Within r²SCAN, Mn₆Fe₄CoGe in Amm2, no. 38 (remark: doubtful: it includes the strain energy of another functional's geometry) is found to have an energy of mixing from Mn6Co5Ge and Mn6Fe5Ge in the Cmmm structure of 5.893 meV/atom.